Computed values

With DFT (PBEsol), we obtain for a (11-20) slab of AlGaNAs (#156) (7.1 Å thin film) a mean nearest-neighbor separation of 2.003 Å, a film thickness (nucleus to nucleus) of 6.641 Å and a shortest interatomic distance d_min of 1.811 Å.
Calculations on a (11-20) slab of ZnGaInO4 (#160) (8.4 Å thin film) with DFT (PBE) yield a mean nearest-neighbor separation of 1.971 Å, a film thickness (nucleus to nucleus) of 6.928 Å and a shortest interatomic distance d_min of 1.870 Å.
Calculations on a (010) slab of α-CV2 (11.5 Å thin film) with DFT (PBE) yield a mean nearest-neighbor separation of 1.982 Å, a film thickness (nucleus to nucleus) of 9.901 Å and a shortest interatomic distance d_min of 1.930 Å.
With DFT (PBEsol), we obtain for a (10-10) slab of ordered Mg0.5Zn0.5Se (#186) (10.6 Å thin film) a mean nearest-neighbor separation of 2.429 Å, a film thickness (nucleus to nucleus) of 10.03 Å and a shortest interatomic distance d_min of 2.357 Å.
Calculations on a (100) slab of R-Nb2O5 (12.9 Å thin film) with DFT (PBEsol) yield a mean nearest-neighbor separation of 1.865 Å, a film thickness (nucleus to nucleus) of 10.97 Å and a shortest interatomic distance d_min of 1.791 Å.
With PBE+D3(BJ), we obtain for a sheet of CrMn3O8 (R-3m) (1 layer) a mean nearest-neighbor separation of 1.916 Å, a z_max − z_min of the atomic positions of 1.923 Å and a cell length a of 5.757 Å.
With DFT (PBE), we obtain for a (010) slab of AlGaInP3 (#8) (8.0 Å thin film) a mean nearest-neighbor separation of 2.389 Å, a film thickness (nucleus to nucleus) of 6.536 Å and a shortest interatomic distance d_min of 2.339 Å.
Calculations on a (100) slab of TiSiGe (#12) (20.6 Å thin film) with DFT (PBEsol) yield a mean nearest-neighbor separation of 2.525 Å, a film thickness (nucleus to nucleus) of 18.94 Å and a shortest interatomic distance d_min of 2.415 Å.
With DFT (PBEsol), we obtain for the (11-20) surface of InScZnO4 (R3m) (8.5 Å film) a mean nearest-neighbor separation of 1.985 Å, a film thickness (nucleus to nucleus) of 6.964 Å and a shortest interatomic distance d_min of 1.877 Å.
Calculations on a (11-20) slab of TiSi3C4 (#156) (6.3 Å thin film) with DFT (PBE) yield a mean nearest-neighbor separation of 1.844 Å, a film thickness (nucleus to nucleus) of 5.014 Å and a shortest interatomic distance d_min of 1.776 Å.
With DFT (PBEsol), we obtain for a (100) slab of ordered Sc0.8Al0.2N (#12) (13.5 Å thin film) a mean nearest-neighbor separation of 2.080 Å, a film thickness (nucleus to nucleus) of 12.18 Å and a shortest interatomic distance d_min of 1.873 Å.
With DFT (PBE), we obtain for a (110) slab of B2 AlCo (#221) (10.1 Å thin film) a mean nearest-neighbor separation of 2.439 Å, a film thickness (nucleus to nucleus) of 8.276 Å and a shortest interatomic distance d_min of 2.399 Å.